Calculated properties

At the DFT (LDA) level, Sc-V co-doped m-Hf₀.₅Zr₀.₅O₂ (P21/c), 9.38 cat% Sc and 9.38 cat% V (no applied stress, one SQS realization with cell contents Hf₁₃Zr₁₃Sc₃V₃O₆₄) (remark: not checked against measurements) shows an energy relative to the polar Pca21 phase of -34.2 meV per formula unit.
According to hybrid DFT (HSE06), a Nb dopant on a La site in cubic lanthana [Ia-3] (Wyckoff position 24d, coordinated by 6 O at an average distance of 2.45 Å) (remark: a charge may not be stable) has an emission width at 300 K (hole capture at charge +1) of 0.71 eV.
According to HSE06 on r²SCAN geometries, a Zn atom (bonded to 4 O; to 5 O without the defect; 3.10 Å from the defect) at interstitial H (charge -1; as a hydroxyl; nearest metals Zn at 2.3 Å, In at 2.5 Å, Zn at 2.5 Å, Zn at 2.7 Å and In at 3.0 Å) in amorphous In-Zn oxide (In:Zn = 1:1) (remark: such values missed their lab check; a learned potential made the glass; it may ionize in a larger cell; metals trap two of the electrons, and in HSE06 such forms are almost never as stable as charge +1; includes a lasting rearrangement of the glass) has a quadrupole coupling C_Q of ⁶⁷Zn of 28.9 MHz.
According to HSE06 on r²SCAN geometries, an O atom (bonded to 3 Ga; 2.66 Å from the defect) at an O vacancy holding two H (charge +2; as one H on metal and a hydroxyl; the missing O was bonded to 3 Ga; nearest metals Ga at 1.8 Å, Ga at 1.9 Å, Ga at 2.3 Å, Ga at 3.0 Å and Ga at 3.7 Å) in amorphous Ga2O3 (remark: such values missed their lab check; a learned potential made the glass) has a quadrupole coupling C_Q of ¹⁷O of 5.98 MHz.
According to r²SCAN-D4//ωB97X-D3(BJ), the gas-phase ion-pair formation e⁻ + W(vtms)(CO)4 → W(vtms)(CO)3⁻ (rearranged) + CO⁺ + e⁻ (vtms: vinyltrimethylsilane) (remark: not checked against measurements) has a thermochemical threshold energy at 0 K of 13.91 eV.
According to DFT-PBEsol, the band of the skeletal bend at OH bonded to Ga and In (mixed with the skeletal bend at C bonded to three C and N; In-O stretch of OH bonded to Ga and In; one mode per cell) at the reacting site before the step O-H* + O-SiH2(NHtBu)* → (O)2SiH2* + tBuNH2 (earlier: SiH2(NHtBu)2 binds at O-H and loses NHtBu as tBuNH2) on amorphous InGaZnO4 with 6.9 OH per nm² (1.2 nm² cell) (remark: not checked against measurements; one small patch, and a learned potential made the glass; less sure, as it couples to atoms that were held) has an infrared intensity (per cell, field normal to the surface) of 0.0 km/mol.
According to DFT (r2SCAN), an In atom (with a share of the trapped electrons; neighbours O at 2.15, 2.21, 2.28 and 2.58 Å; nearest metal In at 2.79 Å; 4.69 Å from the defect) at interstitial H (charge -1; as a hydroxyl; nearest metals Ga at 2.4 Å, In at 2.8 Å, In at 3.0 Å, In at 3.2 Å and Ga at 3.2 Å) in amorphous In-Ga-Zn oxide (In:Ga:Zn = 3:2:1) (remark: such values missed their lab check, which had only other elements; a learned potential made the glass; it may ionize in a larger cell; metals trap two of the electrons, and in HSE06 such forms are almost never as stable as charge +1; includes a lasting rearrangement of the glass) has a quadrupole coupling C_Q of ¹¹⁵In of -182 MHz and a field-gradient asymmetry η of 0.73.
At the LAK ΔSCF on r²SCAN geometries level, an O atom (neighbours Ga at 1.82 Å (which has 4 O), Ga at 1.86 Å (4 O), Zn at 2.05 Å (4 O); 2.8 Å from the defect) at an O vacancy with one H 3.3 Å away (charge -1; as H on metal; the missing O was bonded to 2 Ga and 1 Zn; the metals nearest to the vacant site are In at 1.5 Å, Ga at 1.8 Å, Zn at 2.1 Å, In at 3.2 Å and Ga at 3.3 Å) in amorphous In-Ga-Zn-O (In:Ga:Zn = 1:2:1) (remark: not checked against measurements; a learned potential made the glass; metals trap two of the electrons, and in HSE06 such forms are almost never as stable as charge +1; without the cell's charged background, about 0.2 eV higher per unit of positive charge) shows a core-level O 1s binding-energy shift (relative to its element's mean in the defect-free film) of -0.26 eV.
At the r²SCAN+rVV10 level, monolayer TaOBrI of NbOI₂ type, Br-top and I-bottom (structural relaxation initialized in a polar state) (remark: not checked against measurements; it has no polar well) shows a Ta-O distance (Ta with 6 neighbors) of 1.93 Å, a shortest Ta-Br distance (Ta with 6 neighbors) of 2.59 Å, a longest Ta-Br distance (Ta with 6 neighbors) of 2.71 Å, a shortest Ta-I distance (Ta with 6 neighbors) of 2.76 Å and a longest Ta-I distance (Ta with 6 neighbors) of 2.85 Å.
At the ωB97M-V//r²SCAN+rVV10 level, Ta(NMe2)5 adsorbed on α-cristobalite SiO2(101) with 4.9 F per nm² (non-dissociative adsorption, θ = 0.61 nm⁻²) (remark: not checked against measurements) shows an adsorption energy (negative if bound) of -0.71 eV.
According to DFT (r2SCAN), an O atom (bonded to 4 Zn; 3.85 Å from the defect) at interstitial H (charge +1; as a hydroxyl; nearest metals Zn at 2.3 Å, In at 2.5 Å, In at 2.5 Å, In at 2.7 Å and In at 2.8 Å) in amorphous ternary oxide containing indium and zinc in a mole ratio of 1 to 3 (remark: such values missed their lab check; a learned potential made the glass) has a quadrupole coupling C_Q of ¹⁷O of 1.54 MHz and a field-gradient asymmetry η of 0.51.
According to DFT (r2SCAN), a complex of a Zr dopant on a Hf site and an interstitial Li atom in monoclinic hafnia (net charge +1 e) has a Bader charge of Hf (one atom 3.0 Å from the defect's centre) of 2.60 e, a Bader charge of O (one atom 3.0 Å from the defect's centre) of -1.35 e, a Bader charge of O (mean over 2 atoms 3.1 Å from the defect's centre) of -1.33 e, a Bader charge of O (one atom 3.3 Å from the defect's centre) of -1.35 e, a Bader charge of O (one atom 3.6 Å from the defect's centre) of -1.35 e and a Bader charge of O (one atom 3.7 Å from the defect's centre) of -1.36 e.
According to PBEsol ΔSCF on r²SCAN+rVV10 geometries, a Ti atom (in Cl3Ti; bonded to 3 Cl, and to O of the surface) of the adsorbed product of the step O-H* + TiCl4 → O-TiCl3* + HCl on Ge(100)-2×1 surface saturated with H–Ge–Ge–OH dimers, all oriented the same way within a row (adsorption density 0.78 nm⁻²) (remark: its lab check passed, but had no case like this; its calibration, in a metal, may not carry over; the product may have lower forms; less sure, as electrons probably drifted into a level that the hole pulls down; less sure for a transition metal in a compound) has a core-level Ti 2p3/2 binding energy (from the vacuum level of the adsorbate-free surface, calibrated to one measured line) of 461.44 eV.
At the RPBE on r²SCAN geometries level, a Bi dopant on a Cu site in copper dialuminide [I4/mcm] (remark: not checked against measurements) shows a solution energy (against bulk Bi and bulk Cu) of 3.05 eV.
At the rev-vdW-DF2 level, an ordered monolayer of the thiol C4H10S (R-SH → RS* + ½ H2, R = butyl) on unfunctionalized TiC(100) (molecular coverage 5.36 nm⁻², 1 per periodic cell) (remark: not checked against measurements) shows a reaction energy per molecule (from the uncoated surface and the gas, negative if favourable) of -0.96 eV, a reaction energy per area (from the uncoated surface and the gas, negative if favourable) of -5.1 eV/nm² and a work function of the uncoated surface of 4.69 eV.
According to a collision-limit estimate on PBE0-D3(BJ) with Lindemann falloff, the gas-phase reaction BH2N(C(CH3)(NCH3))(CH3) → BH2N(C(CH3)(N))(CH3) + CH3 (remark: not checked against measurements) has a log10 of an upper bound on the rate constant in s⁻¹ (300 °C, in 100 Pa of N2) of -11.0.
At the DLPNO-CCSD(T)/CBS//B3LYP-D4 plus ωB97M-V/SMD solvation level, the aqueous reaction S(O)2(OH)(OOH) + GeH(GeH3)3 → H2SO4 + GeH(GeH3)2(OGeH3) (undissociated molecules at 1 mol/L in pure water, no explicit solvent) (remark: checked against only a few measurements) shows a Gibbs energy of reaction at 25 °C of -360.7 kJ/mol.
According to r²SCAN+rVV10, the reaction In(dmae)3* → In vacancy + In(dmae)3(g) (dmae = 2-dimethylaminoethoxide) at a top In atom (originally bonded to 3 O and 3 F) on fluorinated (111)-oriented slab of bixbyite In₂O₃ with 3.4 × 10¹⁴ fluorine atoms per cm² (in-plane supercell area: 1.78 nm2) (remark: not checked against measurements; a state may be metastable; crowded by its periodic images) has a desorption energy of the etch product of 6.57 eV.
At the DFT (r2SCAN) level, an O atom (bonded to 1 Ga and 2 Zn; 3.27 Å from the defect) at an O vacancy holding one H (charge -1; as H on metal; the missing O was bonded to 1 Ga and 2 Zn; nearest metals Zn at 1.4 Å, Ga at 1.6 Å, Zn at 2.3 Å, Zn at 3.2 Å and Zn at 3.3 Å) in amorphous Ga-Zn oxide (Ga:Zn = 1:2) (remark: such values missed their lab check; a learned potential made the glass; metals trap two of the electrons, and in HSE06 such forms are almost never as stable as charge +1) shows a quadrupole coupling C_Q of ¹⁷O of 2.97 MHz and a field-gradient asymmetry η of 0.68.
At the rev-vdW-DF2 level, the reaction CH3C(CH)NH2* → CH3C(C)NH2* + H* on Co/Si-terminated CoSi2(110) shows a C-H distance in the transition state (breaking bond) of 1.72 Å, a magnitude of the transition state's imaginary frequency (rigid slab) of 733 cm-1, a net Bader charge on the adsorbate in the transition state of -0.82 e and a zero-point correction to the forward barrier of -0.20 eV.
According to detailed balance with unit sticking on rev-vdW-DF2, SiBr₃N(CH₃)₂ on a tetragonal MoSi₂(110) surface terminated by both Mo and Si atoms (remark: this method missed its lab check on binding energies; an adsorbate has partly split) has a log10 of the desorption rate constant in s⁻¹ (200 °C) of -6.1, a log10 of the desorption rate constant in s⁻¹ (300 °C) of -2.0 and a log10 of the desorption rate constant in s⁻¹ (400 °C) of 0.8.
According to HISS, a Bi dopant on a Sn site in rutile tin dioxide [P4₂/mnm] (total magnetic moment 1 μB for q = 0 and 0 μB for q = -1) (remark: such values missed their lab check) has a relaxation energy (charge 0, from the geometry of charge -1) of 0.93 eV, a Huang Rhys factor (charge 0, from the geometry of charge -1) of 15, an effective phonon energy (charge 0, along the 0/-1 configuration coordinate) of 55 meV, a relaxation energy (charge -1, from the geometry of charge 0) of 0.94 eV, a Huang Rhys factor (charge -1, from the geometry of charge 0) of 16 and an effective phonon energy (charge -1, along the 0/-1 configuration coordinate) of 54 meV.
At the ωB97M-V/SMD//B3LYP-D4 level, the aqueous oxidation of the Si-H bond of SiH2(NH2)-H (a cluster model of hydrogen-rich nitride or polysilazane) by H2O2 (3 further explicit waters, etchant at 1 mol/L, multistep oxidation) (remark: this method missed its lab check) shows a Gibbs energy of the reactant complex relative to the separated reactants (25 °C) of 18.8 kJ/mol, a Gibbs energy of the intermediate relative to the separated reactants (adduct, 25 °C) of -20.7 kJ/mol and a Gibbs energy of the product complex relative to the separated reactants (25 °C) of -448.8 kJ/mol.
At the DFT (r2SCAN) level, a complex of a N dopant on a P site and a Si dopant on a Ga site in zinc-blende gallium phosphide [F-43m] (net charge -1 e) (remark: such values missed their lab check, which had only other elements; one k-point can split like atoms by about 0.3 eV) shows an initial-state P 2p binding-energy shift from the perfect crystal (mean over 2 atoms 4.1 Å from the defect's centre) of -0.41 eV, an initial-state P 2p binding-energy shift from the perfect crystal (mean over 2 atoms 4.2 Å from the defect's centre) of -0.39 eV, an initial-state Ga 2p binding-energy shift from the perfect crystal (mean over 2 atoms 4.6 Å from the defect's centre) of 0.06 eV and an initial-state Ga 2p binding-energy shift from the perfect crystal (one atom 4.7 Å from the defect's centre) of -0.52 eV.
At the HISS level, a Si-on-Hf antisite defect in hafnium silicate [I4₁/amd] (total magnetic moment 0 μB for q = 0 and 1 μB for q = -1) (remark: this method missed its lab check) shows a transition level above valence band (0/-1) of 5.85 eV and a transition level below conduction band (0/-1) of 2.36 eV.
According to RPBE on rescaled r²SCAN geometries, a free-standing 0.74 nm diameter [100] nanowire of TaN [Fm-3m] (18 atoms per repeat, as Ta9N9) (remark: not checked against measurements) has an excess energy over the bulk crystal (0 K) of 0.453 eV/atom and an excess energy per nominal surface area (0 K) of 1.25 J/m².
At the LAK on r²SCAN geometries level, hexagonal wurtzite CdSe (P6₃mc) containing 2.4×10²⁰ I per cm³ on Se sites, 1.39% of them (periodically repeated neutral impurity, at the pure host's r2SCAN+rVV10 lattice constants, SOC not included) (remark: the same calculation in HSE06 missed its lab check) shows a Fermi level above the valence band edge of 2.210 eV, a rise of the absorption edge of 0.831 eV, an optical effective mass of the electrons of 0.270 m_e and a unscreened plasma energy of 1.12 eV.
At the r²SCAN+rVV10 level, the polar Pca2₁ phase of Hf₀.₅Zr₀.₅O₂ with 6.25 cat.% Sr and compensating vacancies on 3.12% of O sites ((001) film, +2% biaxial strain, one Hf₁₅Zr₁₅Sr₂O₆₂ SQS) shows a mean Born effective charge of Sr of 2.62 e, a mean Born effective charge of Hf of 5.19 e, a mean Born effective charge of Zr of 5.25 e and a mean Born effective charge of O of -2.61 e.
According to DFT (r2SCAN), an O atom (bonded to 1 Ga and 2 Zn; 3.42 Å from the defect) at interstitial H (charge -1; as H on metal; nearest metals Zn at 1.6 Å, Zn at 1.7 Å, Ga at 3.2 Å, Ga at 3.2 Å and Ga at 3.5 Å) in amorphous ternary oxide containing gallium and zinc in a mole ratio of 1 to 1 (remark: such values missed their lab check; a learned potential made the glass; usually not the lowest form at this charge; includes a lasting rearrangement of the glass) has a quadrupole coupling C_Q of ¹⁷O of 5.85 MHz and a field-gradient asymmetry η of 0.16.
At the hybrid DFT (HSE06) level, a complex of an O dopant on an As site and a Te dopant on an As site in cubic gallium arsenide (charge +1, spin 1/2, about C1 symmetry, nucleus: Ga with 4 As at 2.45 Å, 4.05 Å from the atom with the most spin, the lower in isotropic coupling's size of 2 such) (remark: this charge is never the stable one; the isotropic part lacks core polarization) shows a principal ⁶⁹Ga hyperfine value (smallest in size) of 114 MHz, a principal ⁶⁹Ga hyperfine value (middle in size) of 116 MHz and a principal ⁶⁹Ga hyperfine value (largest in size) of 131 MHz.
At the RPBE//rev-vdW-DF2 level, the H adatom on Cp-covered Ru(10-15) (1.8 Cp nm⁻²) (periodic surface cell of 1.69 square nanometres) (remark: the same calculation in rev-vdW-DF2 missed its lab check on clean surfaces) shows a formation energy (against H2(g)) of -0.51 eV.
At the r²SCAN on HSE06 geometries level, a complex of a Sc dopant on a Hf site and an O-site vacancy in ordered Hf₀.₅Zr₀.₅O₂ [Pc] (polar orthorhombic phase, Hf and Zr in alternate (001) planes, charge +2, spin 1/2, on the O site with 2 Hf and 1 Zr at a mean 2.11 Å, about C1 symmetry, nucleus: O with 2 Zr at 2.02 to 2.30 Å and 1 Hf at 2.11 Å, 2.54 Å from the atom with the most spin) (remark: in a test radical the isotropic part was over 25% off the all-electron value) shows an isotropic ¹⁷O hyperfine coupling a of -22.4 MHz and an axial ¹⁷O hyperfine coupling b (A∥ = a + 2b) of -22.6 MHz.